DFT results

1. rock-salt NaCl (Fm-3m): revPBE static relative permittivity 7.6; vs experimental value: static permittivity 5.9 (rocksalt, at 1 kHz)
2. TlGaTe₂ (I4/mcm): optB86b-vdW longitudinal velocity of sound 2.59 km s⁻¹, transverse elastic wave velocity 1.48 km s⁻¹, Debye characteristic temperature 156 K; vs experimental value: Debye temperature 155 K (TlSe type)